Simulation summary

Lu6PS4 [Cmcm] was studied in PET-OMAD-S (machine-learned potential), where its frequency of the highest optical mode at Γ in the computed cell equals 324.9 cm^-1. Within PET-OMat-S (machine-learned potential), Co3Ga2SnGe [C2/c] is found to have a frequency of the highest optical mode at Γ in the computed cell of 283.9 cm^-1 and a mixing enthalpy with respect to Immm Co3Ga2Ge2 and Immm Co3Ga2Sn2 of 14.90 meV atom⁻¹. Within DFT-PBEsol, Ag3AsSe4 [Pmn2_1] is found to have a frequency of the highest optical mode at Γ in the computed cell of 261.5 cm^-1. BaCaRu3O10 [Cm] was studied in SevenNet-0 (machine-learned potential), where its frequency of the highest optical mode at Γ in the computed cell equals 642.7 cm^-1. HgLiK2F6 [Fm-3m] was studied in DFT (LDA), where its frequency of the highest optical mode at Γ in the computed cell equals 497.7 cm^-1, its Poisson's ratio (Voigt–Reuss–Hill average) equals 0.333, its polycrystalline longitudinal sound velocity equals 4.427 km/s, its v_t (polycrystal) equals 2.214 km/s and its θ_D^el equals 310.8 K. CuKCsBrCl6 [I-4m2] was studied in MACE-MPA-0 (machine-learned potential), where its frequency of the highest optical mode at Γ in the computed cell equals 346.4 cm^-1. In4Ba6O10TeSe [I4/mmm] was studied in MACE-MPA-0 (machine-learned potential), where its frequency of the highest optical mode at Γ in the computed cell equals 632.9 cm^-1 and its mixing enthalpy with respect to P4/mmm Ba3In2O5Se and P4/mmm Ba3In2O5Te equals 2.354 meV atom⁻¹. Within PET-OMat-S (machine-learned potential), Al6Ga2N4Sb3As [Cm] is found to have a frequency of the highest optical mode at Γ in the computed cell of 728.7 cm^-1. Within DFT-PBEsol, AlGaMgO4 [Imma] is found to have a frequency of the highest optical mode at Γ in the computed cell of 709.7 cm^-1. AgZnHgGaS2Se2 [Cm] was studied in BEEF-vdW, where its frequency of the highest optical mode at Γ in the computed cell equals 330.9 cm^-1 and its mixing enthalpy with respect to Cm AgHg2GaS2Se2 and Cm AgZn2GaS2Se2 equals 8.263 meV atom⁻¹. NiSrS2O [Cmcm] was studied in PET-MAD-S 1.6 (machine-learned potential), where its frequency of the highest optical mode at Γ in the computed cell equals 583.9 cm^-1. Pt8Cu3Ag [P-4m2] was studied in MACE-MPA-0 (machine-learned potential), where its frequency of the highest optical mode at Γ in the computed cell equals 270.8 cm^-1. Within SevenNet-l3i5 (machine-learned potential), InFe7CN [F-43m] is found to have a frequency of the highest optical mode at Γ in the computed cell of 660.6 cm^-1 and a mixing enthalpy with respect to Fm-3m Fe7InN2 and Fm-3m Fe7InC2 of -19.56 meV atom⁻¹. Sr3BaO8 [Immm] was studied in SevenNet-l3i5+D3(BJ) (machine-learned potential), where its frequency of the highest optical mode at Γ in the computed cell equals 912.3 cm^-1. In5AlCu4Ni4 [Amm2] was studied in PET-OMat-S (machine-learned potential), where its frequency of the highest optical mode at Γ in the computed cell equals 238.2 cm^-1 and its mixing enthalpy with respect to I4mm Ni2Cu2Al3 and I4mm Ni2Cu2In3 equals 23.52 meV atom⁻¹. Within SevenNet-l3i5 (machine-learned potential), SrCaSnO4 [Cmcm] is found to have a frequency of the highest optical mode at Γ in the computed cell of 762.1 cm^-1. AuN2Se [P-1] was studied in PET-OMat-S+D3(BJ) (machine-learned potential) (remark: doubtful: it relaxed to a cell whose proportions differ from the given one's by over 8%), where its frequency of the highest optical mode at Γ in the computed cell equals 2419 cm^-1. GeGa2Te4 [I-4] was studied in PET-MAD-S 1.6 (machine-learned potential), where its frequency of the highest optical mode at Γ in the computed cell equals 204.1 cm^-1. Co4Fe2Si3Ge [Pmm2] was studied in MACE-MPA-0 (machine-learned potential), where its frequency of the highest optical mode at Γ in the computed cell equals 387.8 cm^-1 and its mixing enthalpy with respect to Pmma FeCo2Ge2 and Pmma FeCo2Si2 equals 2.057 meV atom⁻¹. SnIn2Au4Sb [Pmm2] was studied in PET-OMat-S (machine-learned potential), where its frequency of the highest optical mode at Γ in the computed cell equals 124.7 cm^-1. Within SevenNet-l3i5 (machine-learned potential), SnGeSc4Te8 [C222] is found to have a frequency of the highest optical mode at Γ in the computed cell of 202.6 cm^-1 and a mixing enthalpy with respect to I-4m2 GeSc2Te4 and I-4m2 SnSc2Te4 of 0.165 meV atom⁻¹. Within MACE-MPA-0 (machine-learned potential), Al9Ag2CuTi3 [R3] is found to have a frequency of the highest optical mode at Γ in the computed cell of 338.7 cm^-1 and a mixing enthalpy with respect to P3m1 TiCuAl3 and P3m1 TiAgAl3 of 3.083 meV atom⁻¹. Within MACE-MPA-0 (machine-learned potential), Co8Nb3Ta [Imm2] is found to have a frequency of the highest optical mode at Γ in the computed cell of 297.6 cm^-1 and a mixing enthalpy with respect to P63/mmc TaCo2 and P63/mmc NbCo2 of -1.867 meV atom⁻¹. Within DFT-r2SCAN, ZnMg5Ge3O12 [P1] is found to have a frequency of the highest optical mode at Γ in the computed cell of 821.9 cm^-1 and a mixing enthalpy with respect to R-3 Zn2GeO4 and R-3 Mg2GeO4 of -1.029 meV atom⁻¹. Sn2Pb4CaSrTe8 [I4/mmm] was studied in PET-MAD-S 1.6 (machine-learned potential), where its frequency of the highest optical mode at Γ in the computed cell equals 152.8 cm^-1 and its mixing enthalpy with respect to P4/mmm SrPb2SnTe4 and P4/mmm CaPb2SnTe4 equals 0.533 meV atom⁻¹. Within r2SCAN+D3(BJ), TiSn2S6 [P-31m] is found to have a frequency of the highest optical mode at Γ in the computed cell of 348.3 cm^-1. Within SevenNet-0 (machine-learned potential), SrPb3Sb2O [Imm2] (remark: doubtful: it relaxed to a cell whose proportions differ from the given one's by over 8%) is found to have a frequency of the highest optical mode at Γ in the computed cell of 280.2 cm^-1 and a mixing enthalpy with respect to I4mm Sr4Sb2O and I4mm Pb4Sb2O of -72.40 meV atom⁻¹. Within MACE-MPA-0 (machine-learned potential), In3AlBa6O12 [Amm2] is found to have a frequency of the highest optical mode at Γ in the computed cell of 624.0 cm^-1. Within DFT-r2SCAN, MnCo2Bi3S6 [C2/m] (remark: doubtful) is found to have a frequency of the highest optical mode at Γ in the computed cell of 342.3 cm^-1 and a mixing enthalpy with respect to R-3m MnBiS2 and R-3m CoBiS2 of 21.24 meV atom⁻¹. Within PET-MAD-S 1.6 (machine-learned potential), Zr6MoW3 [Amm2] is found to have a frequency of the highest optical mode at Γ in the computed cell of 191.1 cm^-1 and a mixing enthalpy with respect to I4/mmm Zr3W2 and I4/mmm Zr3Mo2 of 2.199 meV atom⁻¹. Within PET-OMat-S (machine-learned potential), CuBSTe [I2_12_12_1] is found to have a frequency of the highest optical mode at Γ in the computed cell of 602.3 cm^-1. pyrite-type ZnSe2 was studied in DFT-PBEsol, where its frequency of the highest optical mode at Γ in the computed cell equals 263.1 cm^-1.